First-principles data

* PTeO3F3 (space group Cc): r2SCAN mean atomic volume 14.7 Å^3/atom
* Rb4YCr2F12 (space group I4_1md): r2SCAN+U crystallographic density D_x 3.99 g cm⁻³, energy above the lowest-energy combination of other phases 69 meV per atom
* LiSrAlF6 (space group P-31c): PBE mean atomic volume 13.2 Å^3/atom
* BeAlON (space group Pca2_1): HSE06 theoretical direct gap E_g^dir 6.37 eV
* ferrosoferric oxide (space group Pmma): PBE+U maximum local moment m_max 3.81 μB, volume magnetization μ_0M 0.00 T, energy advantage of parallel spin alignment over the best alternative arrangement -198 meV per magnetic atom; vs measured: Fe3O4 (Fd-3m): ordered moment = 3.82 μB (single crystal, for Fe, 298 K, A (tetrahedral) site, 1.2% Ti, room temperature uncertain); Fe3O4 (spinel, Fd-3m): saturation magnetisation = 0.6 T (293 K)
* CaMgSi (space group Pnma): AFQMC on cohesion (against r2SCAN) cohesive energy correction ΔE_coh from AFQMC -0.16 eV/atom
* Ruddlesden-Popper K3Ni2F7: r2SCAN+U crystallographic density D_x 3.60 g cm⁻³, energy above the lowest-energy combination of other phases -1 meV per atom
* Li3Mg3Cu (space group R3m): r2SCAN mean atomic volume 18.4 Å^3/atom
* NaCrPO4 (space group I-4): r2SCAN+U+rVV10 (remark: the magnetic order is undecided) total magnetic moment per atom 0.57 μB/atom
* CsSr2ReO6 (space group P21/m): r2SCAN mean atomic volume 15.6 Å^3/atom
* TiV2S4 (space group C2/m): r2SCAN formation energy from the elements -1.40 eV/atom
* lead monoxide (space group Pmn2_1): optB86b-vdW total magnetic moment per atom 0.00 μB/atom